Computed values

compound & symmetry & system & functional & cell volume per atom [Å³/atom] \\
\hline
Si5C & P3m1, trigonal & -1.6% biaxial strain in the (0001) plane & DFT (LDA) & 15.9 \\
Cs2Ba2BiSb (cesium barium bismuth antimonide) & P-4m2, tetragonal & - & DFT (r2SCAN) & 54.0 \\
Mg-Zr-Au-Zn compound MgZrAuZn & F-43m, cubic & - & hybrid DFT (HSE06) & 18.2 \\
TiVNi2Si4 (titanium vanadium nickel silicide) & P4/mmm, tetragonal & - & DFT-PBEsol & 12.1 \\